With HSE06 on r2SCAN geometries, we obtain for a Zn atom (neighbours O at 1.88, 1.97 and 1.98 Å; H at 1.74 Å; nearest metal In at 2.99 Å; 1.74 Å from the defect) at an O vacancy holding one H (charge +1; as H on metal; the missing O was bonded to 1 In, 1 Ga and 1 Zn; nearest metals In at 2.0 Å, Zn at 2.0 Å, Ga at 3.4 Å, In at 3.6 Å and Zn at 4.1 Å) in low-density amorphous InGaZnO₄ (4.75 g/cm³) (remark: such values missed their lab check; a learned potential made the glass) a quadrupole coupling C_Q of ⁶⁷Zn of -20.2 MHz and a field-gradient asymmetry η of 0.77.